Simulation summary

With PBEsol0, we obtain for neutral antisite S on the Hg sublattice (S_{Hg}) in hexagonal HgCd₂S₃ (P6₃mc) (supercell size: 36 atoms) a calculated widest gap near the Fermi level of 1.929 eV and a calculated gap between filled and empty levels of 1.929 eV.